wurtzite ZnO (P63mc), S on O's site next to a vacancy of O, charge +1, spin 1/2, about Cs symmetry, nucleus: Zn with 3 O at 1.93 to 1.94 Å, 3.07 Å from the atom with the most spin, mean of 2 alike by r2SCAN on HSE06 geometries (remark: this charge is never the stable one; the isotropic part lacks core polarization) => isotropic ⁶⁷Zn hyperfine coupling a 75.1 MHz, axial ⁶⁷Zn hyperfine coupling b (A∥ = a + 2b) 6.40 MHz
α-Al2O3 (R-3c), La on Al's site next to Zn on Al's site, charge 0, spin 1/2, about C1 symmetry, nucleus: Zn with 4 O at 1.88 to 2.06 Å, part of the defect, 2.43 Å from the atom with the most spin by PBEsol on HSE06 geometries (remark: the isotropic part lacks core polarization) => isotropic ⁶⁷Zn hyperfine coupling a -6.54 MHz, axial ⁶⁷Zn hyperfine coupling b (A∥ = a + 2b) -1.69 MHz
IGZO (P2/m), iridium on the gallium site, Ga and Zn ordered in rows, charge 0, spin 1, about Cs symmetry, nucleus: Zn with 4 O at 1.96 to 2.00 Å, 3.44 Å from the atom with the most spin, mean of 2 alike by DD-PBE0 on HSE06 geometries (remark: the isotropic part lacks core polarization) => isotropic ⁶⁷Zn hyperfine coupling a 3.31 MHz, axial ⁶⁷Zn hyperfine coupling b (A∥ = a + 2b) 0.48 MHz